Computed values

Formula	Space group	System	Theory	Remark	Result
rhombohedral Ga3InP3As	R3m, #160	Si atom occupying an As lattice site (Si_As), 1 in 4	GGA-PBEsol	-	ΔE_sub 1.06 eV
GaPdBa	-	thin (110)-oriented layer, about 10 Å thick (on the ordered crystal's own axes), with La for the outermost Ba	WC	-	WF 2.13 eV
(001)-oriented tetragonal CuNb2 surface	P4/nmm, #129	9.0 Å film	GGA-PBEsol	-	WF 3.74 eV
(11-20)-oriented trigonal CrLiSe2 surface	P-3m1, #164	10.9 Å film	HISS	-	maximum local spin moment 3.216 Bohr magnetons
monoclinic TiK2Br4I2	C2/m, #12	-	GGA-PBEsol	-	lowest optical phonon frequency at Γ (imaginary shown as negative) 24.14 1/cm
(100)-oriented tetragonal Ga2Ti2Y surface	I4/mmm, #139	8.0 Å film	HSE	doubtful: the cells may be in different spin or electronic states, so their differences needn't come from the stated change	electronic DOS in a window of about ±0.2 eV centered on the Fermi energy 0.496 states/eV per atom; spin polarization P close to the Fermi level 0.44 %; maximum local spin moment 1.495 Bohr magnetons
tetragonal GaZnAu2Sr	I-4m2, #119	Cd atom occupying a Ga lattice site (Cd_Ga), 1 in 5	r²SCAN	-	electronic DOS in a window of about ±0.4 eV centered on the Fermi energy 0.431 states/eV per atom
tetragonal BiSbO4	I4_1/a, #88	-	GGA-PBEsol	-	hole effective mass m_h* harmonically averaged over directions 1.477 m0; highest zone-center phonon frequency of the computed cell 679.2 1/cm
Ta5Co	C2/m	(100) surface, 9.6 Å film	HSE12s	-	spin polarization P close to the Fermi level 6.99 %; maximum local spin moment 2.012 Bohr magnetons
hexagonal W3NbS6Se2	P-6m2, #187	neutral native W interstitial (W_i), 36-atom cell	r²SCAN	-	electronic DOS in a window of about ±0.4 eV centered on the Fermi energy 0.199 states/eV per atom
CoV	Pm-3m	(110) surface, 12.1 Å film	r²SCAN	doubtful	electronic DOS in a window of about ±0.2 eV centered on the Fermi energy 0.745 states/eV per atom; spin polarization P close to the Fermi level 9.41 %; maximum local spin moment 1.797 Bohr magnetons
(100)-oriented monoclinic Ni5O8 surface	C2/m, #12	4.5 Å film	HSE	not the ground state	ionization potential (IP) 6.76 eV
(110)-oriented cubic CaNaP surface	F-43m, #216	19.0 Å film	r²SCAN	-	CBM depth below vacuum 2.19 eV
rhombohedral Ni3Co3Ru	R3m, #160	-	GGA-PBEsol	-	mean atomic volume 10.9 Å³/atom
HfS2Cl2	-	I atom occupying a Cl lattice site (I_Cl) in a sheet, 1 in 12	r²SCAN	-	CBM depth below vacuum 4.17 eV
orthorhombic ordered Ta0.75Nb0.25P	Imm2, #44	-	PET-OMat-S (machine-learned potential)	-	lowest optical phonon frequency at Γ (imaginary shown as negative) 135.1 1/cm
MnCl4	P2/c	-	PBEsol+DMFT	-	largest screened d-shell local moment in the paramagnetic phase 3.144 Bohr magnetons; largest equal-time local magnetic moment of any d shell 3.361 Bohr magnetons
(101)-oriented tetragonal Ir2RuW3 surface	P4/mmm, #123	5.4 Å film	vdW-DF-C09	doubtful: it includes the strain energy of another functional's geometry	γ_surf 3.77 J/m²
tetragonal PtU2C2	I4/mmm, #139	-	PBEsol+SOC	-	electronic DOS in a window of about ±0.4 eV centered on the Fermi energy 1.882 states/eV per atom; maximum local spin moment 0.854 Bohr magnetons; largest orbital moment magnitude on any atom 0.789 Bohr magnetons
B2 GaCo	Pm-3m, #221	Pd atom occupying a Co lattice site (Pd_Co), 1 in 16	MS-PBEl	-	electronic DOS in a window of about ±0.4 eV centered on the Fermi energy 0.475 states/eV per atom; spin polarization P close to the Fermi level 24.70 %; net magnetic moment of the simulation cell (spin only) 7.912 Bohr magnetons; maximum local spin moment 0.745 Bohr magnetons
(110)-oriented monoclinic In2PdSc surface	C2/m, #12	11.2 Å film	r²SCAN	-	mean NN distance 2.847 Å; distance between the top and bottom atomic planes of the slab 9.384 Å; minimum distance between any two atoms 2.671 Å
PdCoLaP2	-	thin (110)-oriented layer, about 8 Å thick ({100} on the underlying tetragonal axes), with Ru for the outermost Co	optB88-vdW	-	electronic DOS in a window of about ±0.2 eV centered on the Fermi energy 0.687 states/eV per atom
hexagonal PtY2Si3	P6/mmm, #191	Ni atom occupying a Pt lattice site (Ni_Pt), 1 in 4	r²SCAN	-	ΔE_sub 1.19 eV
(11-20)-oriented rhombohedral BiKSeTe surface	R3m, #160	6.6 Å film	r²SCAN	-	CBM depth below vacuum 3.35 eV